DFT results

Task: estimate the DFT-HSE06 result for Ptᵢ⁰ in Sr₂HfPtO₆ (space group C2/m, #12) (30 atoms per supercell, pure elements as reference) (remark: doubtful: it includes the strain energy of another functional's geometry).
Answer: E_f 5.64 eV

Q: What does DFT-PBEsol give for V_{Ti}⁰ in Sc₃Ti₂TaN₆ (space group C2/m, #12) (36 atoms per supercell, pure elements as reference)?
A: The E_f is 4.07 eV.

Q: What does DFT-HSE06 give for V_{S}⁰ (site 1 of 2) in Zn₇S₃Te₄ (space group Imm2, #44) (28 atoms per supercell, pure elements as reference)?
A: The E_f is 3.71 eV.

Task: estimate the DFT-r2SCAN result for Mn_{In}⁰ in MnRh₂In (space group P4/mmm, #123) (32-atom supercell at -1% equibiaxial strain parallel to (001), pure elements as reservoirs).
Answer: E_f 0.20 eV

Task: estimate the mBEEF result for v_{W}⁰ (site 1 of 3) in VWN₂ (space group P3m1, #156) (48 atoms per supercell, pure elements as reference) (remark: doubtful: it includes the strain energy of another functional's geometry).
Answer: E_f 0.74 eV

Q: What does TPSS give for V_{Sb}⁰ (site 1 of 2) in ordered AlP₀.₂₅As₀.₂₅Sb₀.₅ (space group R3m, #160) (32 atoms per supercell, pure elements as reference) (remark: doubtful: it includes the strain energy of another functional's geometry)?
A: The E_f is 2.93 eV.

Task: estimate the DFT-PBEsol result for a neutral Sn vacancy (site 2 of 3) in Sn3SbBi3 (space group P-1) (28-atom cell, from the pure elements).
Answer: E_f 0.65 eV

Task: estimate the DFT-r2SCAN result for V_{Pt}⁰ (next to 2 Al, 2 Mo, 2 Nb and 6 Pt) in NbMo₂Pt₄Al₄ (space group Cm, #8) (33 atoms per supercell, pure elements as reference).
Answer: E_f 2.24 eV